SmNiH3 (131) in #63 was studied in r²SCAN, where its work function equals 3.12 eV.
Within r²SCAN, CaZn3O4 in Pmn21 is found to have a density of 4.80 g/cm³, an energy above competing phases of 43 meV/atom and a cohesive energy of 4.22 eV/atom.
rhombohedral LaCuO3 was studied in Meep, on r2SCAN+U with the gap of HSE06, where its wire-grid extinction ratio at 365 nm equals 19.6 dB and its wire-grid transmittance at 365 nm equals 63 %.
YSc2Al9 in #65 was studied in r²SCAN, where its resistivity at 300 K of a square wire 8 nm wide in r2SCAN, with any correction for spin-orbit coupling equals 20.8 μΩ cm, its Drude lifetime of the electrons at 300 K in r2SCAN, with any correction for spin-orbit coupling equals 20.5 fs, its phonon-limited resistivity at 77 K by Ziman's formula in r2SCAN, with any correction for spin-orbit coupling equals 0.61 μΩ cm, its plasma energy in r2SCAN, with any correction for spin-orbit coupling equals 5.68 eV, its rise of the phonon-limited resistivity with temperature at 300 K in r2SCAN, with any correction for spin-orbit coupling equals 0.403 % per K and its ratio of the highest to the lowest resistivity by direction in r2SCAN, with any correction for spin-orbit coupling equals 1.13.
CaMnSiS4 in C2/c was studied in r²SCAN, where its density equals 2.65 g/cm³ and its cohesive energy equals 4.41 eV/atom.
LiNiPO4 in #63 was studied in r2SCAN+U, where its density equals 3.99 g/cm³ and its energy above competing phases equals -13 meV/atom.
Within r²SCAN, Y2W3O12 in #88 is found to have a magnetic moment of 0.00 μB per atom.
Within Boltzmann equation in r2SCAN, CrSiP2ON5 in #8 (temperature: 300, grain: 20) is found to have a mean width of the phonons, as a share of their frequency, at 300 K by the Boltzmann equation in r2SCAN of 0.50 % and a share of the lattice thermal conductivity that is tunnelling between modes at 300 K by the Boltzmann equation in r2SCAN of 0.33 %.
Within r²SCAN, Sc15Sb17S48 in #1 is found to have a shear modulus of 29 GPa and a Young's modulus of 73 GPa.
MgZn4InAlO8 in #6 was studied in r²SCAN, where its shear modulus equals 54 GPa and its Young's modulus equals 146 GPa.
Within r²SCAN, Th3P4-type Th3Sb4 (411) (remark: may be polar) is found to have a surface energy of 1.02 J/m².
Fe5Co2 in R-3m was studied in r²SCAN, where its largest atomic moment equals 3.00 μB, its magnetisation equals 2.50 T, its size of the spin polarisation at Fermi level equals 6 % and its lead of parallel spins over the best other order equals 200 meV per magnetic atom.
Within perturbation theory (r2SCAN), GeO in P212121 is found to have an electronic permittivity, as AMSET was given it of 6.4.
Cu3Al in #139 was studied in G0W0@r2SCAN, where its lifetime of electrons at 2 eV by G0W0 equals 19.1 fs, its inelastic mean free path of electrons at 2 eV by G0W0 equals 18.9 nm, its inelastic mean free path of electrons at 5 eV by G0W0 equals 4.3 nm, its lifetime of holes at 2 eV by G0W0 equals 22.1 fs and its inelastic mean free path of holes at 2 eV by G0W0 equals 5.1 nm.
Within r²SCAN, Rh2Ir in #63 is found to have a magnetic moment of 0.00 μB per atom.
Within the Bethe-Salpeter equation (on r2SCAN's bands), Ba6CoSc2Ta3O18 in #187 is found to have a binding energy of the lowest singlet exciton by the Bethe-Salpeter equation of 1.772 eV, a height of the lowest singlet exciton above the lowest triplet of 586.8 meV and a separation of the lowest singlet from the first that isn't dark of 1204 meV.
PN2H (100) in #19 was studied in r2SCAN+rVV10, where its surface energy equals 1.36 J/m².
WNiB in #62 was studied in r²SCAN, where its shear modulus equals 178 GPa and its Young's modulus equals 453 GPa.
Within r2SCAN+rVV10, ZnGaSnAs3 in #20 (temperature: 300) is found to have a lattice thermal conductivity in its best direction at 300 K by the Boltzmann equation in r2SCAN of 20.53 W/(m K), a mean lattice thermal conductivity with one isotope of each element at 300 K by the Boltzmann equation in r2SCAN of 19.34 W/(m K), a share of the heat-carrying phonons' scattering that is by four-phonon collisions at 300 K by the Boltzmann equation in r2SCAN of 10.0 %, a free path beyond which half of the heat is carried at 300 K by the Boltzmann equation in r2SCAN of 296.2 nm, a lattice thermal conductivity along a at 300 K by the Boltzmann equation in r2SCAN of 19.46 W/(m K) and a lattice thermal conductivity along b at 300 K by the Boltzmann equation in r2SCAN of 16.62 W/(m K).
Within evGW0, BaCaMgTe3 in R3m is found to have a computed band gap of 2.86 eV.
Within r2SCAN+rVV10, In4AsP3 in Pmn21 is found to have a lattice thermal conductivity in its best direction at 300 K by the Boltzmann equation in r2SCAN of 38.59 W/(m K).
ZrTiO4 in P2/c was studied in r2SCAN+rVV10, where its magnetic moment equals 0.00 μB per atom.
Within r2SCAN's bands fitted to HSE06's (with spin-orbit coupling), KHf2SbS6 in #162 (temperature: 600, bands: hse06, doping: 21) is found to have a band gap of the bands used, in HSE06 with spin-orbit coupling, negative for an overlap of 2.32 eV.
Li5Ga2Al2 in #164 was studied in GGA-PBEsol, where its volume equals 15.0 Å³ per atom.
Within r2SCAN+rVV10, realgar (As4S4) is found to have a density of 3.55 g/cm³, an energy above competing phases of -11 meV/atom and a cohesive energy of 3.23 eV/atom. As measured, it has a density of 3.6 g/cm³ (realgar, given as specific gravity).
Pb6TiO8 in #14 was studied in r²SCAN, where its formation energy equals -1.63 eV per atom.
Within r²SCAN, Hf2GeSiTe2 in Pccm is found to have a phonon-limited resistivity at 300 K along the best direction in r2SCAN of 11.62 μΩ cm, a ratio of the highest to the lowest resistivity by direction in r2SCAN of 17.26, a phonon-limited resistivity at 77 K by Ziman's formula in r2SCAN of 2.20 μΩ cm, a rise of the phonon-limited resistivity with temperature at 300 K in r2SCAN of 0.382 % per K, a Drude lifetime of the electrons at 300 K in r2SCAN of 21.9 fs and a plasma energy in r2SCAN of 3.60 eV.
Mn2TiGe (111) in #225 was studied in r²SCAN, where its surface energy equals 1.82 J/m².
The (11-20) surface of Sb2TeS2 in R3m was studied in r2SCAN+rVV10, where its surface energy equals 0.44 J/m².
TlNbSe3 in #14 (temperature: 600, bands: hse06, carriers: electrons, doping: 19) was studied in AMSET without the carriers' screening of phonons (r2SCAN's bands fitted to HSE06's, with spin-orbit coupling), where its Seebeck coefficient with 10¹⁹ electrons per cm³ at 600 K by AMSET equals -442 μV/K, its peak power factor with electrons at 600 K by AMSET equals 6.6 μW/(cm K²), its peak power factor with electrons at 600 K by AMSET along the best axis equals 17.9 μW/(cm K²), its ratio of the best axis's peak power factor with electrons at 600 K by AMSET to the worst axis's at that doping equals 46.3 and its peak figure of merit with electrons at 600 K for an assumed lattice equals 0.32.
Li3Nb2N4 in R-3m was studied in r²SCAN, where its magnetic moment equals 0.00 μB per atom.
ZrNb2WO4(AsO4)4 in #75 was studied in r2SCAN+rVV10, where its holes' distance to the next band at their edge equals 0.50 eV, its holes' least distance to the next band, among the states near their edge equals 0.40 eV and its distance from the holes' edge to the other spin's equals 0.00 eV.